CuC$_{2}$N$_{3}$ (Cmcm), (010)-plane biaxial strain: -1% by HSE06+D3 => calculated band gap 3.91 eV
wurtzite CdTe, (11$\bar{2}$0)-plane biaxial strain: +3% by PBEsol+D3(BJ) => energy relative to the unstrained cell 11.67 meV/atom, mean in-plane stress, positive in tension 1.932 GPa
AlGaInSb$_{3}$ (P3m1) by PBEsol (remark: without LO-TO splitting) => highest zone-center phonon frequency 312 cm-1
InGaNAs (R3m) by r2SCAN => lowest optical phonon at the zone centre (negative if imaginary) 35.35 cm⁻¹
CsHS (P2$_{1}$/m), (010)-plane biaxial strain: +0.5% by PBEsol (remark: without LO-TO splitting) => highest zone-center phonon frequency 2568 cm-1
HgNa$_{2}$Br$_{3}$Cl (Amm2) by r2SCAN => highest zone-centre vibration of the computed cell 203.4 cm⁻¹, energy of mixing from Na2HgBr4 and Na2HgCl4 in the Cmmm structure 5.026 meV/atom
LuNaO$_{2}$ (P6$_{3}$/mmc) by PBEsol => volume 13.2 Å³/atom
Hg$_{2}$AgBSe$_{4}$ (I$\bar{4}$) by LDA (remark: without LO-TO splitting) => highest zone-center phonon frequency 553 cm-1
Cu3VS3Se (R3m) by r2SCAN (remark: without LO-TO splitting) => highest zone-center phonon frequency 446 cm-1
AlBa$_{3}$O$_{4}$F (I4/mcm) by HSE06 => calculated smallest direct gap 5.479 eV, hole mass (harmonic mean over directions) 1.797 m_e
TlKSeS (Ima2), uniaxial strain ∥ [010]: +2.25% by r2SCAN => lowest optical phonon at the zone centre (negative if imaginary) 41.29 cm⁻¹, mean electronic relative permittivity 5.905, long-wavelength refractive index (mean over directions) 2.430
Li2Ni3Si (R-3m) by r2SCAN => formation energy -0.29 eV/atom
Sn$_{2}$Nb$_{3}$S$_{5}$Se$_{5}$ (P3m1) by rVV10 => lowest optical phonon at the zone centre (negative if imaginary) 15.21 cm⁻¹
BaSe$_{2}$Te (Cc) by PBEsol => shear modulus (Hill average) 10.14 GPa, Young's modulus (Hill average) 25.61 GPa, Poisson's ratio (Hill average) 0.262, longitudinal speed of sound in a polycrystal 2.510 km/s, transverse speed of sound in a polycrystal 1.425 km/s
CuLuSi (P6$_{3}$mc), (0001)-plane biaxial strain: +1% by PBEsol => lowest optical phonon at the zone centre (negative if imaginary) 106.2 cm⁻¹
SbSeO (I4/mmm), lattice parameters set to SbSO values by PBEsol => density of states within about 0.2 eV of the Fermi level 0.131 states/eV per atom